First-principles data

Within DFT-PBE, SnMgSe2 (R-3m) is found to have a lattice constant a of 4.100 Å, a lattice constant c of 20.30 Å, a density of 5.072 g/cm³, a mean distance to the nearest neighbour of 2.857 Å and a mean distance from Sn to its 6 nearest neighbours of 3.027 Å.
Within PBE+D3(BJ), 1T-HfSe2 (P-3m1) is found to have a lattice constant a of 3.717 Å, a lattice constant c of 6.088 Å, a density of 7.668 g/cm³, a mean distance to the nearest neighbour of 2.669 Å and a mean distance from Se to its 3 nearest neighbours of 2.669 Å. As measured, HfSe2 (P-3m1) has a = 3.75 Å (hexagonal) and a density of 7.46 g/cm³.